Calculated properties

Formula & Space group & Theory & Average electronic part of the relative permittivity & n_avg (long-wavelength limit, mean over directions) & n_e − n_o \\
\hline
cubic Na3LiBr4 & Pm-3m & DFT-LDA & 3.172 & 1.781 & 0.000 \\
cubic Cd3Te2Cl2 & I213 & AM05 & 6.247 & 2.499 & 0.000 \\